Computed values

Calculations on an O atom (bonded to 4 In; 2.85 Å from the defect) at an O vacancy (charge 0; the missing O was bonded to 3 In and 1 Zn; nearest metals Zn at 1.8 Å, In at 1.8 Å, In at 2.5 Å, In at 2.7 Å and Zn at 3.8 Å) in amorphous indium-zinc oxide (2:1 In:Zn) with LAK on r2SCAN geometries (remark: such values missed their lab check; a learned potential made the glass) yield a quadrupole coupling C_Q of ¹⁷O of 2.23 MHz.